crystal & symmetry & expt. & functional & remark & result \\
\hline
NbTiSi & P-62m & - & PET-OMat-S (machine-learned potential) & - & modulus of rigidity (Hill average) 90.56 GPa; VRH Young's modulus 229.3 GPa; C$_{11}$ 290.1 GPa; C$_{12}$ 97.44 GPa; C$_{13}$ 119.2 GPa; C$_{33}$ 224.5 GPa \\
WSi5C6 & P3m1 & - & PET-OMat-S (machine-learned potential) & - & modulus of rigidity (Hill average) 137.6 GPa; VRH Young's modulus 339.5 GPa; C$_{11}$ 418.9 GPa; C$_{12}$ 120.4 GPa; C$_{13}$ 84.65 GPa; C$_{33}$ 497.8 GPa \\
SnGe$_{2}$S$_{6}$ & C2/c & - & PBEsol & - & modulus of rigidity (Hill average) 12.16 GPa; VRH Young's modulus 30.22 GPa; Hill-averaged Poisson ratio 0.243; isotropic aggregate V$_{P}$ 3.215 km s⁻¹; shear sound speed (polycrystalline) 1.873 km s⁻¹ \\
CsNaCdS$_{2}$ & P3m1 & - & PBEsol & - & modulus of rigidity (Hill average) 16.01 GPa; VRH Young's modulus 41.02 GPa; C$_{11}$ 52.04 GPa; C$_{12}$ 26.62 GPa; C$_{13}$ 16.75 GPa \\
ordered HfSe$_{1.5}$S$_{0.5}$ & P$\bar{3}$m1 & - & PET-OMat-S+D3(BJ) (machine-learned potential) & - & modulus of rigidity (Hill average) 27.52 GPa; VRH Young's modulus 66.46 GPa; C$_{11}$ 122.1 GPa; C$_{12}$ 26.76 GPa; C$_{13}$ 9.33 GPa; C$_{33}$ 47.10 GPa \\
CsRbCu$_{4}$V$_{2}$S$_{8}$ & Pm & - & PBEsol & - & modulus of rigidity (Hill average) 11.83 GPa; VRH Young's modulus 30.59 GPa; highest Γ-point phonon frequency of the simulation cell 484.4 cm⁻¹; alloy formation enthalpy from the Ama2 parent compounds RbCu$_{2}$VS$_{4}$ and CsCu$_{2}$VS$_{4}$ 0.929 meV/atom; Hill-averaged Poisson ratio 0.292; isotropic aggregate V$_{P}$ 3.254 km s⁻¹ \\
ordered Cd$_{0.8}$Hg$_{0.2}$Te & R3m & - & PBEsol & - & modulus of rigidity (Hill average) 14.12 GPa; VRH Young's modulus 38.04 GPa; C$_{11}$ 64.39 GPa; C$_{12}$ 32.09 GPa; C$_{13}$ 28.12 GPa \\
K$_{5}$CuO$_{2}$Te & P4/mmm & - & PET-MAD-S 1.6 (machine-learned potential) & - & modulus of rigidity (Hill average) 10.95 GPa; VRH Young's modulus 28.72 GPa; C$_{11}$ 47.72 GPa; C$_{12}$ 9.44 GPa; C$_{13}$ 15.92 GPa; C$_{33}$ 51.73 GPa \\
HfSnS$_{4}$ & C2/m & - & rev-vdW-DF2 & - & modulus of rigidity (Hill average) 22.47 GPa; VRH Young's modulus 56.52 GPa; Hill-averaged Poisson ratio 0.258 \\
Sr$_{2}$La$_{2}$O$_{2}$Te$_{3}$ & C2/m & - & SevenNet-l3i5 (machine-learned potential) & - & modulus of rigidity (Hill average) 14.49 GPa; VRH Young's modulus 38.48 GPa; Hill-averaged Poisson ratio 0.328; isotropic aggregate V$_{P}$ 3.256 km s⁻¹; shear sound speed (polycrystalline) 1.649 km s⁻¹; Θ$_{D}$ (elastic) 177.0 K \\
Ti$_{2}$Pt$_{2}$TlSb & I$\bar{4}$2d & - & PET-OMat-S (machine-learned potential) & - & modulus of rigidity (Hill average) 49.68 GPa; VRH Young's modulus 132.8 GPa; C$_{11}$ 186.8 GPa; C$_{12}$ 109.2 GPa; C$_{13}$ 109.0 GPa; C$_{33}$ 189.3 GPa \\
AgIn$_{5}$S$_{4}$Se$_{4}$ & P$\bar{4}$2m & - & PET-OMat-S (machine-learned potential) & - & modulus of rigidity (Hill average) 13.46 GPa; VRH Young's modulus 34.42 GPa; C$_{11}$ 38.95 GPa; C$_{12}$ 24.48 GPa; C$_{13}$ 18.36 GPa; C$_{33}$ 34.61 GPa \\
KNaLiVS4 & I-4 & - & SevenNet-l3i5 (machine-learned potential) & - & modulus of rigidity (Hill average) 8.42 GPa; VRH Young's modulus 22.27 GPa; C$_{11}$ 42.09 GPa; C$_{12}$ 18.26 GPa; C$_{13}$ 16.10 GPa; C$_{33}$ 19.57 GPa \\
HfCuIn & Immm & - & PET-OMAD-S (machine-learned potential) & doubtful: the cell is unstable against strain in DFT & modulus of rigidity (Hill average) 33.12 GPa; VRH Young's modulus 90.24 GPa; Hill-averaged Poisson ratio 0.362; isotropic aggregate V$_{P}$ 3.722 km s⁻¹; shear sound speed (polycrystalline) 1.730 km s⁻¹; Θ$_{D}$ (elastic) 221.9 K \\
BaSrPtO$_{3}$ & C2/m & - & MACE-MPA-0 (machine-learned potential) & - & modulus of rigidity (Hill average) 42.07 GPa; VRH Young's modulus 109.2 GPa; Hill-averaged Poisson ratio 0.297; isotropic aggregate V$_{P}$ 4.367 km s⁻¹; shear sound speed (polycrystalline) 2.345 km s⁻¹; Θ$_{D}$ (elastic) 303.6 K \\
ZrTiVO & Immm & - & PET-OMat-S (machine-learned potential) & - & modulus of rigidity (Hill average) 39.51 GPa; VRH Young's modulus 107.2 GPa; highest Γ-point phonon frequency of the simulation cell 482.1 cm⁻¹; alloy formation enthalpy from the Cmmm parent compounds ZrTi$_{2}$O and ZrV$_{2}$O -21.83 meV/atom; Hill-averaged Poisson ratio 0.356; isotropic aggregate V$_{P}$ 5.556 km s⁻¹ \\
SrLaAgAl & F$\bar{4}$3m & - & MACE-MPA-0 (machine-learned potential) & - & modulus of rigidity (Hill average) 20.26 GPa; VRH Young's modulus 50.89 GPa; C$_{11}$ 52.60 GPa; C$_{12}$ 25.85 GPa; C$_{44}$ 26.76 GPa; Hill-averaged Poisson ratio 0.256 \\
RuPtCuAl$_{3}$ & I4/mmm & - & PET-MAD-S 1.6 (machine-learned potential) & - & modulus of rigidity (Hill average) 87.76 GPa; VRH Young's modulus 223.4 GPa; highest Γ-point phonon frequency of the simulation cell 389.6 cm⁻¹; Hill-averaged Poisson ratio 0.273; isotropic aggregate V$_{P}$ 5.565 km s⁻¹; shear sound speed (polycrystalline) 3.110 km s⁻¹ \\
TaW$_{2}$NbP$_{4}$ & P$\bar{6}$m2 & - & PET-OMat-S (machine-learned potential) & - & modulus of rigidity (Hill average) 134.1 GPa; VRH Young's modulus 330.8 GPa; C$_{11}$ 312.7 GPa; C$_{12}$ 114.8 GPa; C$_{13}$ 144.6 GPa; C$_{33}$ 473.8 GPa \\
monoclinic GaPS2Se2 & C2, No. 5 & - & PET-OMAD-S+D3(BJ) (machine-learned potential) & doubtful: it relaxed to a cell whose proportions differ from the given one's by over 8% & modulus of rigidity (Hill average) 22.16 GPa; VRH Young's modulus 53.51 GPa; Hill-averaged Poisson ratio 0.207; isotropic aggregate V$_{P}$ 3.824 km s⁻¹; shear sound speed (polycrystalline) 2.324 km s⁻¹; Θ$_{D}$ (elastic) 273.8 K \\
Ca$_{3}$Zn$_{3}$Bi$_{2}$SbH$_{3}$ & R3 & - & PET-MAD-S 1.6+D3(BJ) (machine-learned potential) & - & modulus of rigidity (Hill average) 27.70 GPa; VRH Young's modulus 69.44 GPa; highest Γ-point phonon frequency of the simulation cell 1404 cm⁻¹; alloy formation enthalpy from the P3m1 parent compounds CaZnSbH and CaZnBiH 0.056 meV/atom; Hill-averaged Poisson ratio 0.254; isotropic aggregate V$_{P}$ 3.733 km s⁻¹ \\
B8 baria & - & BaO (Fm-3m): shear modulus 36 GPa (298 K) & PET-OMAD-S (machine-learned potential) & - & modulus of rigidity (Hill average) 28.13 GPa; VRH Young's modulus 74.57 GPa; C$_{11}$ 108.8 GPa; C$_{12}$ 68.07 GPa; C$_{13}$ 30.83 GPa; C$_{33}$ 165.1 GPa \\
K$_{2}$SnHfSe$_{4}$ & P2/m & - & PET-MAD-S 1.6 (machine-learned potential) & - & modulus of rigidity (Hill average) 25.42 GPa; VRH Young's modulus 62.56 GPa; Hill-averaged Poisson ratio 0.231; isotropic aggregate V$_{P}$ 3.768 km s⁻¹; shear sound speed (polycrystalline) 2.230 km s⁻¹; Θ$_{D}$ (elastic) 242.0 K \\
Pd4Ni & I4/mmm & - & MEAM (force field) & - & modulus of rigidity (Hill average) 55.59 GPa; VRH Young's modulus 152.1 GPa; C$_{11}$ 287.7 GPa; C$_{12}$ 126.3 GPa; C$_{13}$ 168.1 GPa; C$_{33}$ 229.9 GPa \\
Y2Se3 & C2/m & - & PET-OMAD-S (machine-learned potential) & - & modulus of rigidity (Hill average) 26.27 GPa; VRH Young's modulus 64.04 GPa; Hill-averaged Poisson ratio 0.219; isotropic aggregate V$_{P}$ 3.829 km s⁻¹; shear sound speed (polycrystalline) 2.296 km s⁻¹; Θ$_{D}$ (elastic) 250.1 K \\
CaMgFe4O6 & C2/m & - & r2SCAN & doubtful: the cell is unstable against strain in DFT & modulus of rigidity (Hill average) 73.12 GPa; VRH Young's modulus 189.6 GPa; Hill-averaged Poisson ratio 0.297; isotropic aggregate V$_{P}$ 7.042 km s⁻¹; shear sound speed (polycrystalline) 3.785 km s⁻¹; Θ$_{D}$ (elastic) 576.3 K \\
Pt2Ag2Zn & I4/mmm & - & PET-OMat-S (machine-learned potential) & - & modulus of rigidity (Hill average) 46.62 GPa; VRH Young's modulus 125.9 GPa; C$_{11}$ 223.1 GPa; C$_{12}$ 81.21 GPa; C$_{13}$ 120.5 GPa; C$_{33}$ 169.2 GPa \\
La2Ag2Al & Immm & - & SevenNet-0 (machine-learned potential) & - & modulus of rigidity (Hill average) 11.47 GPa; VRH Young's modulus 32.10 GPa; Hill-averaged Poisson ratio 0.400; isotropic aggregate V$_{P}$ 3.200 km s⁻¹; shear sound speed (polycrystalline) 1.307 km s⁻¹; Θ$_{D}$ (elastic) 149.1 K \\
MgZn$_{2}$Se$_{3}$ & P3m1 & - & PET-MAD-S 1.6 (machine-learned potential) & - & modulus of rigidity (Hill average) 24.55 GPa; VRH Young's modulus 64.16 GPa; C$_{11}$ 94.23 GPa; C$_{12}$ 37.67 GPa; C$_{13}$ 32.39 GPa; C$_{33}$ 104.1 GPa \\
MgZnCdSe2Te & P1 & - & r2SCAN & - & modulus of rigidity (Hill average) 18.81 GPa; VRH Young's modulus 50.12 GPa; highest Γ-point phonon frequency of the simulation cell 284.9 cm⁻¹; alloy formation enthalpy from the Cm parent compounds MgZn$_{2}$Se$_{2}$Te and MgCd$_{2}$Se$_{2}$Te 2.017 meV/atom; Hill-averaged Poisson ratio 0.332; isotropic aggregate V$_{P}$ 3.931 km s⁻¹ \\
In$_{5}$PAs$_{3}$Sb & R3m & - & PBEsol & - & modulus of rigidity (Hill average) 24.52 GPa; VRH Young's modulus 63.87 GPa; C$_{11}$ 90.62 GPa; C$_{12}$ 38.62 GPa; C$_{13}$ 31.74 GPa; C$_{33}$ 99.67 GPa \\
Mg3ZnIn2 & P4/mmm & - & PET-OMat-S (machine-learned potential) & doubtful: it relaxed to a cell whose proportions differ from the given one's by over 8% & modulus of rigidity (Hill average) 9.04 GPa; VRH Young's modulus 25.26 GPa; C$_{11}$ 52.05 GPa; C$_{12}$ 29.85 GPa; C$_{13}$ 40.14 GPa; C$_{33}$ 47.08 GPa \\